DFT-r2SCAN gives the complex formed by a Be dopant on a Ga site and a Be dopant on a Ga site in GaN (charge -1, Cs symmetry, local vibrational mode: the 8th highest of 9, in a phonon gap) a squared amplitude of the normalised mass-weighted eigenvector on one N atom at a distance of 1.72 Å from the defect Be of 0.31, a modal KE fraction on the defect Be with the smaller d<sub>min</sub>(Be–N) of 0.23, a squared amplitude of the normalised mass-weighted eigenvector on one N atom at a distance of 1.71 Å from the defect Be of 0.15, a squared amplitude of the normalised mass-weighted eigenvector on one N atom at a distance of 1.70 Å from the defect Be of 0.09 and a polar angle θ of the displacement relative to c (defect Be with the smaller minimum Be–N distance) of 82 deg.
r2SCAN+rVV10 predicts that Si<sub>0.5</sub>Ge<sub>0.5</sub>(100) p(2×2) buckled-dimer surface with 0.8 O atoms nm⁻² adsorbed on the initially clean surface (lateral cell area of 1.23 nm²) (remark: a rebuilt layer, which a real surface needn't reach; one random arrangement of the alloy) has a N<sub>broken</sub> (back bonds, per cell) of 1.
harmonic transition-state theory on optB88-vdW//rev-vdW-DF2 gives the surface reaction SiHCl<sub>3</sub>_ad → SiCl<sub>3</sub>_ad + H_ad on Si-terminated NbSi<sub>2</sub>(10-12) in the presence of 16.3 coadsorbed F per nm² (simulation cell of 1.53 nm² in the surface plane) (remark: the same calculation in rev-vdW-DF2 missed its lab check on clean surfaces' barriers; the layer has a lower arrangement that the search missed; the barrier may be too high, as the path starts above the reactants' lowest state; the surface itself rearranges; the layer rearranges into a higher form than its reference, and a lower one may exist; may include a further rebuilding of the surface; may be too fast, as any rise to the separated fragments isn't counted) a log10 of the probability of reaction per impinging gas molecule at 300 °C, provided the layer does not block it of -31.6.
binary-encounter-Bethe (BEB) theory on G0W0 levels//ωB97X-D3(BJ) gives gaseous InMe2(NH3) (name: amminedimethylindium) (remark: not checked against measurements) a total EI cross section (8 eV) of 0.507 Å², a total EI cross section (10 eV) of 1.24 Å², a total EI cross section (12 eV) of 2.12 Å², a total EI cross section (15 eV) of 3.96 Å², a total EI cross section (20 eV) of 7.11 Å² and a total EI cross section (30 eV) of 11.6 Å².
ωB97M-V//r2SCAN+rVV10 predicts that the ligand transfer Cl* + Hdmae → dmae* + HCl (dmae = 2-dimethylaminoethoxide), which hands dmae to a top Hf atom (originally bonded to 4 O and 3 Cl) on chlorinated monoclinic HfO2(-111), with 9.2 Cl per nm² (1.31 nm² cell) (remark: r2SCAN+rVV10 missed its lab check on barriers; a far lower form of the product probably exists; a lower path may exist; includes the strain of a crowded layer) has a transition-state energy relative to the adsorbed products of 1.88 eV.
r2SCAN on r2SCAN+rVV10 geometries predicts that a free-standing (-111) film of 6 cation layers cut from monoclinic (P21/c) ZrO2 (with 2 H2O taken up on each face, doped with 2 N for O and 1 O vacancy per 44 Å² cell, dopants in the middle layers) (remark: not checked against measurements) has a dissolution energy of N from NH<sub>3</sub> with formation of H<sub>2</sub>O of 3.177 eV per N.
optB86b-vdW gives a WSSe homobilayer with atomic sequence Se-W-S-S-W-Se from the bottom, on the sliding pathway from AbA BcB to AbA CaC (biaxially strained by +2%, stacking written from the bottom layer up, anion sites capitalized) (remark: not checked against measurements) a lattice const. (fixed to the 1L value at this strain) of 3.296 Å, an electrostatic potential step change (top − bottom, in vacuum) of 148.3 mV, a switchable 2D sheet polarization (half the size of the change in dipole per area normal to the plane) of 0.656 pC/m, a 2D elastic coefficient C11 for an individual layer of 118.7 N/m and a 2D elastic coefficient C12 for an individual layer of 23.5 N/m.
DFT-r2SCAN gives an O atom (bonded to 1 In and 2 Ga; 2.78 Å from the defect) at an O vacancy (charge +2; the missing O was bonded to 3 Ga; nearest metals Ga at 1.4 Å, Ga at 2.2 Å, Ga at 2.4 Å, Ga at 3.4 Å and Ga at 3.5 Å) in amorphous In-Ga-O with In:Ga = 1:5 (remark: such values missed their lab check; a learned potential made the glass; the structure isn't a minimum in HSE06; includes a lasting rearrangement of the glass) a C_Q (e²qQ/h) of ¹⁷O of -5.35 MHz and a quadrupolar asymmetry of 0.84.
PBEsol ΔSCF on r2SCAN+rVV10 geometries predicts that an O atom (bonded to C, and to Mo of the surface; one of 2 alike) of intact adsorbed dicobalt hexacarbonyl tert-butylacetylene on clean (110) surface of molybdenum (adsorbed at an areal density of 0.65/nm²) (remark: its lab check passed, but had no case like this; partly dissociated, with a bond stretched by over 18%) has a BE(O 1s) relative to the Fermi edge with single-line experimental calibration of 530.88 eV.
HSE06 on r2SCAN geometries gives a Ga atom (bonded to 4 O; 3.05 Å from the defect) at an O vacancy (charge +2; the missing O was bonded to 3 In; nearest metals In at 2.0 Å, In at 2.3 Å, In at 2.4 Å, Ga at 3.1 Å and Ga at 3.4 Å) in a-In–Ga–Zn–O with cation ratio In:Ga:Zn = 3:2:1 (remark: such values missed their lab check; a learned potential made the glass) a ⁷¹Ga NMR quadrupolar coupling parameter C_Q of -12.3 MHz.
DFT-r2SCAN predicts that an O atom (bonded to 2 In and 1 Ga; 3.39 Å from the defect) at an O vacancy with one H 4.4 Å away (charge +1; as H on metal; the missing O was bonded to 1 In and 2 Ga; the metals nearest to the vacant site are Ga at 2.1 Å, Ga at 2.5 Å, In at 2.7 Å, In at 3.1 Å and Ga at 3.2 Å) in amorphous In-Ga-O with In:Ga = 2:1 (remark: not checked against measurements; a learned potential made the glass; without the cell's charged background, about 0.2 eV higher per unit of positive charge; with the core hole its sign may differ) has an O 1s binding energy shift in the initial-state approximation, relative to the O mean in the pristine film of -0.20 eV and an initial-state chemical shift of the O 1s XPS binding energy from the same atom's defect-free value of -0.01 eV.
RPBE ΔSCF on r2SCAN+rVV10 geometries gives a Br atom (in Br2Si; bonded to Si) of reacted SiBr4 (split into Br2Si (on Ir and O) and 2 × Br (on Ir)) on Ir(111), with a quarter layer of O in fcc hollows (2×2) (coverage 0.98 per nm²) (remark: not checked against measurements; other products may be lower) a Br 3d5/2 binding energy shift relative to Br bonded to Si in gas-phase SiBr<sub>4</sub> (work function of the adsorbate-free surface added) of -2.02 eV.
r2SCAN+rVV10 gives BCl<sub>3</sub> adsorbed on low-cristobalite SiO<sub>2</sub>(101) with a surface Si–H density of 4.9 nm⁻² (coverage 0.61 × 10¹⁴ cm⁻², molecular state) a slab deformation energy of 0.00 eV, an adsorbate deformation energy of 0.00 eV, an interaction term of the adsorption energy, with adsorbate and surface in their deformed geometries of -0.31 eV, a non-local van der Waals contribution to the adsorption energy of -0.21 eV, a change in zero-point energy upon adsorption of 0.01 eV and a top harmonic vibrational wavenumber of the adsorbate of 949 cm-1.
ωB97M-V/SMD//B3LYP-D4 gives the aqueous cleavage of the Cd-Se bond of Cd(OH)(H2O)2-SeH (a cluster model of CdSe) by water (3 further explicit waters, in pure water, hydrolysis) (remark: this method missed its lab check; the metal has fewer neighbors than in many solids, so may react far more easily than its film; the metal may hold too few waters; ωB97M-V's barriers on metals are below measured ones) a gas-phase electronic contribution to the activation free energy at 25 °C of 113.9 kJ mol⁻¹, a continuum solvation correction ΔΔG_solv to the free-energy barrier at 25 °C of -49.0 kJ mol⁻¹, a ZPE correction to the activation free energy at 25 °C of -7.8 kJ mol⁻¹, a thermal enthalpy contribution to the Gibbs free energy of activation at 25 °C of 1.5 kJ mol⁻¹ and an entropy correction (-TΔS) to the Gibbs activation energy at 25 °C of -3.4 kJ mol⁻¹.
DFT-HSE06 gives Al on Ga's site next to Mg on Ga's site in beta-Ga2O3 (space group C2/m) (charge +1, spin 1, on the Ga site with 6 O at a mean 2.00 Å and the Ga site with 6 O at a mean 2.00 Å, about C1 symmetry, nucleus: Ga with 6 O at 1.93 to 2.11 Å, 2.11 Å from the atom with the most spin) a ⁶⁹Ga nuclear quadrupole coupling eQV_zz/h of 20.5 MHz, a η<sub>EFG</sub> of 0.19, a spin density integrated over the atom's Voronoi cell of -0.006 electrons, a s-projected spin magnetization within the atom's PAW sphere of -0.002 electrons, a p contribution to the site's PAW-sphere spin magnetisation of -0.005 electrons and a d-projected spin magnetization within the atom's PAW sphere of -0.001 electrons.
DFT-HSE06 predicts that tetragonal Hf<sub>0.5</sub>Zr<sub>0.5</sub>O<sub>2</sub> in P42/nmc with Sr at 3.12% of the cation sites, compensating O vacancies at 1.56% and non-compensating O vacancies at 1.56% of the O sites (stress-free, Zr<sub>16</sub>Hf<sub>15</sub>SrO<sub>62</sub> SQS supercell, one configuration) (remark: not checked against measurements; the tetragonal cell is distorted, and is tetragonal only on average) has a minimum pseudocubic lattice parameter of 5.096 Å, a median of the three pseudocubic lattice parameters of 5.098 Å and a maximum pseudocubic lattice parameter of 5.175 Å.
DFT-r2SCAN gives dissolved Cr in IrSi (space group Pnma) (rich limits set by the pure elements or spontaneous vacancies, ignoring other compounds) (remark: not checked against measurements) an equilibrium E<sub>a</sub> for interstitial diffusion from the ground-state site, Ir-rich of 2.64 eV and an equilibrium E<sub>a</sub> for interstitial diffusion from the ground-state site, Si-rich of 4.08 eV.
transition-state theory on r2SCAN+rVV10 gives the etch step *Y + *OH + HCl(g) → *Y-Cl + H2O(g) (HCl turning OH into H2O; once the site has reacted with 1 HCl) on bare (111)-oriented bixbyite Y<sub>2</sub>O<sub>3</sub> surface (periodic slab with a lateral area of 1.94 nm²) (remark: not checked against measurements) a log₁₀ of the barrier-crossing rate (s⁻¹ per free site) from the gas phase at 25 °C and 1 Torr of 0.4, a log₁₀ of the barrier-crossing rate (s⁻¹ per free site) from the gas phase at 250 °C and 1 Torr of 1.5, a log₁₀ of the barrier-crossing rate (s⁻¹ per free site) from the gas phase at 600 °C and 1 Torr of 2.1, a log10 of the rate constant in s⁻¹ for reaction from the adsorbed state at 25 °C of 4.5, a log10 of the rate constant in s⁻¹ for reaction from the adsorbed state at 250 °C of 7.7 and a log10 of the rate constant in s⁻¹ for reaction from the adsorbed state at 600 °C of 9.4.
LAK with a full core hole on r2SCAN geometries predicts that an O atom (of a hydroxyl; neighbours In at 2.09 Å (which has 5 O), In at 2.28 Å (6 O); H at 0.977 Å; 0.98 Å from the defect) at interstitial H (charge +1; as a hydroxyl; nearest metals In at 2.4 Å, In at 2.6 Å, Ga at 2.7 Å, In at 3.1 Å and In at 3.3 Å) in a-In–Ga–Zn–O with cation ratio In:Ga:Zn = 2:2:1 (spectral broadening 1 eV, measured ZnO peak used as the energy calibration standard) (remark: such values missed their lab check; a learned potential made the glass; includes a lasting rearrangement of the glass) has an onset energy of the oxygen K-edge NEXAFS spectrum at the 0.25 Mb level of 532.58 eV, an intensity-weighted mean energy of the O K-edge absorption (528–548 eV) of 539.35 eV, a 1st peak energy in O K-XANES (of 3 peaks) of 534.8 eV, a photon energy of O K-edge absorption peak 2 of 3 of 538.4 eV and an energy of the 3rd of 3 absorption maxima at the oxygen K edge of 547.1 eV.
r2SCAN-D4/SMD//B3LYP-D4 predicts that water attack on the Si-O bond of Si(CH<sub>2</sub>CH<sub>2</sub>CF<sub>3</sub>)(OH)<sub>2</sub>-OSiH<sub>3</sub> that cleaves it with H<sub>3</sub>PO<sub>4</sub> assistance, in aqueous solution (cluster model of a low-k dielectric or silane monolayer) (3 additional explicit water molecules, 1 M etchant, associative mechanism) (remark: this method missed its lab check) has a ΔG‡ at 25 °C (maximum rise in G from the reactants or any prior minimum) of 82.9 kJ mol⁻¹ and a log10 of the Eyring rate constant per bond (s⁻¹) at 25 °C and 1 M etchant of -1.7.
PBEsol ΔSCF on r2SCAN+rVV10 geometries gives a C atom (bonded to H and 2 C) of intact adsorbed acetylacetone (enol) on bare α-Al2O3(1-102) (coverage 0.82 per nm²) (remark: at best metastable, as a reacted form is lower) a C 1s binding energy (referenced to the vacuum level of the adsorbate-free surface, calibrated to one measured line) of 290.85 eV.
DFT-r2SCAN gives Si on Hf's site near the interface of monoclinic HfO2(001) on amorphous SiO2 (1.3 Å into the monoclinic HfO2 from interface 1, at a site bonded to 7 O) (remark: one site in one model; the same calculation in HSE06 missed its lab check) a disproportionation energy U_eff for 2 D^q → D^(q+1) + D^(q−1), q = 0 of 4.23 eV and a disproportionation energy U_eff for 2 D^q → D^(q+1) + D^(q−1), q = -1 of -0.53 eV.
DFT-r2SCAN gives Ir migration by the vacancy mechanism in ZrN (space group Fm-3m) (on Zr's site, paired with a vacancy of Zr) (remark: not checked against measurements) an impurity–vacancy binding energy (positive if attractive) of 0.08 eV.
RPBE//rev-vdW-DF2 gives the surface reaction SiHCl<sub>3</sub>_ad → SiCl<sub>3</sub>_ad + H_ad on Si-terminated Mo<sub>3</sub>Si(110) in the presence of 8.9 coadsorbed Cl per nm² (simulation cell of 1.35 nm² in the surface plane) (remark: the layer rearranges into a higher form than its reference, and a lower one may exist; DFT didn't follow the whole path) an E<sub>TS</sub> − E(gas-phase reactant) of 4.43 eV.
r2SCAN on HSE06 geometries predicts that the complex formed by an O dopant on a N site and a Mg dopant on a B site in h-BN (space group No. 194) (at the measured lattice, charge +1, spin 1/2, about Cs symmetry, nucleus: O with 2 B at 1.41 Å and 1 Mg at 1.95 Å, part of the defect, 2.78 Å from the atom with the most spin) (remark: in a test radical the isotropic part was over 25% off the all-electron value) has a ¹⁷O Fermi contact term of 4.00 MHz and a uniaxial hyperfine constant b of the oxygen-17 nucleus (A∥ = a + 2b) of 0.28 MHz.
r2SCAN+rVV10//rev-vdW-DF2 predicts that the reaction CH2NH2* → CH2* + NH2* on Ni/Si-terminated NiSi(010) (axes b < a < c) (remark: the same calculation in rev-vdW-DF2 missed its lab check) has an intrinsic activation energy of the surface step, from the adsorbed reactant of 1.30 eV.
RPBE on r2SCAN geometries gives Zr_Ti substitutional defect in amorphous Ru<sub>50</sub>Ti<sub>50</sub> (averaged over sites) (remark: not checked against measurements; a learned potential made the glass; some hops don't start from their lowest state; only 1 site gave a value; sites were chosen for an easy hop of the host's atom) a binding energy of the solute–V_Ti pair at neighbouring sites (positive = bound) of 0.00 eV and a vacancy-mediated migration barrier into an adjacent Ti vacancy of 0.32 eV.
ωB97X-D3(BJ) gives the gas-phase ligand exchange Ti(N(CH3)2)3Cp + Zn(C2H5)2 → Ti(N(CH3)2)2(C2H5)Cp + Zn(N(CH3)2)(C2H5) a reacting Ti-N bond length in reactant 1 of 1.91 Å, a Ti–N Mayer bond order in the first reactant (reacting bond) of 1.00, an atomic charge of Ti in the first reactant from Hirshfeld population analysis of 0.44 e, a d(Zn–C) of the reacting bond in the second reactant of 1.96 Å, a Mayer bond order in reactant 2 of the Zn–C bond involved in the reaction of 0.97 and a Hirshfeld atomic charge q(Zn) in the second reactant of 0.48 e.
RPBE on r2SCAN geometries gives a Re dopant on a Si site in NiSi<sub>2</sub> (space group No. 225) (rich limits from the elemental reference phases or the onset of spontaneous vacancy formation, neglecting secondary compound phases) (remark: not checked against measurements) a Re impurity formation energy in the Ni-rich limit, referenced to bulk Re of 0.97 eV and a Re impurity formation energy in the Si-rich limit, referenced to bulk Re of 1.44 eV.
DFT-PBEsol gives vacancy-mediated diffusion of substitutional W paired with a vacancy on the Al sublattice along the Σ3 (112)[1-10] symmetric tilt boundary of CsCl-type IrAl (remark: not checked against measurements; may depend on the cell's width; a path might leave an antisite behind; not relaxed in its magnetic state) a migration energy barrier in the [11-1] direction of 4.24 eV.
DD-r2SCAN predicts that interstitial O next to interstitial O in beta-Si3N4 (space group P63/m) (net spin 0 μB at charge 0 and 1 μB at charge -1, in a metastable form at charge -1) has a (0/-) charge transition level above the VBM of 2.54 eV and a (0/-) charge transition level below the CBM of 4.41 eV.
HSE06 on r2SCAN geometries predicts that a Zn atom (bonded to 5 O; to 4 O without the defect; 2.65 Å from the defect) at interstitial H (charge -1; as a hydroxyl; nearest metals In at 2.3 Å, In at 2.5 Å, Zn at 2.5 Å, Zn at 2.6 Å and Zn at 2.7 Å) in amorphous In-Ga-Zn oxide (In:Ga:Zn = 2:1:3) (remark: such values missed their lab check; a learned potential made the glass; metals trap two of the electrons, and in HSE06 such forms are almost never as stable as charge +1) has a ⁶⁷Zn quadrupolar coupling constant C_Q of 14.7 MHz.